DFT results

1. Hf6Co16Si7 (Fm-3m), (110) surface: DFT-r2SCAN γ$_{surf}$ 2.5 J m⁻²
2. RbLiCd3S4 (Cm), (20-1) surface: DFT-r2SCAN γ$_{surf}$ 0.3 J m⁻²